Computed values

formula  space group  system  theory  remark  mean outward shift of the defect site's first shell of neighbours [Å]  largest shift of a host atom [Å]
InMn2GaO6  R3  neutral In vacancy, 40-atom cell  r²SCAN  -  0.140  0.285
In5GaN5Sb  P3m1  neutral vacancy on the N sublattice (site 4 of 5), 36-atom supercell  r²SCAN  -  -0.098  0.128
Mg2Cd3ZnTe6  P-4m2  neutral Mg vacancy, 24-atom cell  r²SCAN  -  -0.091  0.110
Hf2Ta2C3  R3m  neutral vacancy on the Ta sublattice (3-fold site), 28-atom supercell  r²SCAN  -  0.031  0.113
UIrSn  P-62m  neutral Ir-on-U antisite defect, 27-atom supercell  PBEsol  -  0.037  0.642
Sc3IrO6  R-3  neutral vacancy on the Ir sublattice (site 2 of 2), 40-atom supercell  r²SCAN  -  0.243  0.264
Ta2MoZn  P4/mmm  neutral Zn-on-Ta antisite defect, 32-atom supercell  r²SCAN  -  -0.021  0.085
ZrNbMo  Imma  neutral Nb-on-Zr antisite defect, 36-atom supercell  r²SCAN  -  -0.019  0.025
Nb2MnPd9  P4/mmm  neutral Mn-on-Pd antisite defect (site 3 of 4), 24-atom supercell  r²SCAN  -  -0.001  0.018
Hf2Ta2SSe7  P3m1  neutral Se vacancy (site 4 of 7), 36-atom cell  r2SCAN+D3(BJ)  doubtful: the cell's symmetry or starting geometry may have kept it from a lower structure  0.233  0.251
In2PSb  P3m1  neutral Sb vacancy (site 2 of 3), 36-atom cell  PBEsol  -  -0.669  0.944
Hg2Zn5S4Se3  Cm  neutral Hg-on-S antisite (site 1 of 4), 42-atom cell  r²SCAN  -  0.236  0.310
Cs2FeNiC6N6  Fm-3m  neutral vacancy on the N sublattice, 32-atom supercell  r²SCAN  -  -0.032  0.246
Ba3ScZr2O9  P-3m1  neutral vacancy on the O sublattice (next to 2 Zr), 30-atom supercell  PBEsol  -  0.169  0.361
CsRbMg2Bi2  P4mm  neutral Rb vacancy, 24-atom cell  r²SCAN  -  -0.030  0.130
Ga8P7As  Cm  neutral vacancy on the Ga sublattice (site 3 of 8), 32-atom supercell  r²SCAN  -  -0.081  0.147